First-principles data

When cubic aluminum vanadate (AlVO4) (space group F-43m, #216) is calculated with DFT (PBEsol), the enthalpy of formation is -2.66 eV/atom. When Ta2WB6 (space group R-3m) is calculated with AM05, the enthalpy of formation is -0.58 eV/atom.